r²SCAN predicts that Sr₂Ir₃CuGe₄ (space group P4̄m2) has a colour CIELAB (L*) of 78, a colour CIELAB (a*) of 3, a colour CIELAB (b*) of 7 and a colour CIELAB (C*) of 8.
r²SCAN+rVV10 predicts that C₁₄H₉BrOS (space group P2₁) has a mean Bader charge (C) of 0.03 e, a mean Bader charge (H) of 0.08 e, a mean Bader charge (O) of -1.11 e, a mean Bader charge (S) of 0.09 e and a mean Bader charge (Br) of -0.10 e.
r²SCAN gives LaTaN₃ (space group C2/m) an electron density of states mass of 2.9 m_e, an effective density of conduction states at 300 K of 1.2e+20 per cm³, a distance to the next conduction band of 0.00 eV, a hole mass of 1.0 m_e, a hole density of states mass of 2.6 m_e and an effective density of valence states at 300 K of 1.1e+20 per cm³.
r²SCAN predicts that Ba₃Bi₂O₆ (space group P1̄) has a distance to the next valence band of 0.03 eV.
r²SCAN predicts that Sc6PdAs2S3 (space group C2/m) has an elastic constant (C44) of 81.1 GPa, an elastic constant (C55) of 43.3 GPa, an elastic constant (C66) of 42.7 GPa, an elastic constant (C15) of 18.5 GPa, an elastic constant (C25) of -10.3 GPa and an elastic constant (C35) of -7.9 GPa.
r²SCAN predicts that Sr₂PdSn₃ (space group Cm) has a states at the Fermi level of 0.27 per eV per atom.
r²SCAN gives CuAl₃ (space group P4₂/n) a mean Bader charge (Cu) of -2.92 e and a mean Bader charge (Al) of 0.97 e.
r²SCAN predicts that HfZrTiNiPd3As4 (space group Pm) has a field gradient Vzz (Hf) of 11.0 ×10²¹ V/m², a field gradient's asymmetry (Hf) of 0.97, a quadrupole coupling size (Hf) of 897 MHz, a highest NQR line (Hf) of 173 MHz, a field gradient Vzz (Zr) of -2.67 ×10²¹ V/m² and a field gradient's asymmetry (Zr) of 0.02.
r²SCAN predicts that Au₄AlGe (space group C2/c) has a nearest neighbours (Au–Ge) of 2.60 Å and a nearest neighbours (Au–Al) of 2.64 Å.
r²SCAN predicts that Cs₂ThU₃O₁₂ (space group R3̄m) has a field gradient Vzz (Cs) of -0.23 ×10²¹ V/m², a field gradient's asymmetry (Cs) of 0.00, a quadrupole coupling size (Cs) of 0.019 MHz, a highest NQR line (Cs) of 0.004 MHz, a field gradient Vzz (Th) of 12.2 ×10²¹ V/m² and a field gradient's asymmetry (Th) of 0.00.
r²SCAN+rVV10 predicts that Cs₃Pb₂Cl₉ (space group P3̄m1) has a colour CIELAB (L*) of 38, a colour CIELAB (a*) of 10, a colour CIELAB (b*) of 5 and a colour CIELAB (C*) of 11.
r²SCAN predicts that CoNi₃ (space group Pmm2) has an elastic constant (C44) of 77.1 GPa, an elastic constant (C55) of 68.7 GPa and an elastic constant (C66) of 58.5 GPa.